Calculated properties

C on Hf's site near the interface of monoclinic HfO2(001) on amorphous SiO2, 0.4 Å into monoclinic HfO$_2$ from interface 2, site bonded to 7 O by HSE06 (remark: one site in one model; a metastable level; includes a wider rearrangement of the stack; involves a charge at which the stack's own anions bond to each other; this method missed its lab check; includes rebonding) => ε$_{opt}$(+2→+1) above the m-HfO$_2$ VBM 5.74 eV, structural relaxation energy after vertical charging, q = +2 to q = +1 4.60 eV, mass-weighted distortion ΔQ (+2/+1) 6.4 amu^½ Å